Simulation summary

formula; space group; theory; remark; ΔH_f [eV atom⁻¹]
H2Cd2O3; P-3m1; r²SCAN+D3(BJ); -; -1.2
NbFe6Ge4Si2; P6/mmm, no. 191; PET-OMat-S (machine-learned potential); -; -0.3
SnPb2Si13; P-42m, no. 111; PET-MAD-S 1.6 (machine-learned potential); -; 0.2
HfRuI6; P-31m, no. 162; r²SCAN; doubtful: it includes the strain energy of another functional's geometry; -0.9
CuAlTe2; Pmn2_1, no. 31; SG4; -; -0.2
PbHg5Se6; C2/m, no. 12; PBEsol; -; -0.2
Au3Si; Pm-3m, no. 221; rev-vdW-DF2; -; 0.2
TlAgCdS2; P2/c, no. 13; HSE06; -; -0.4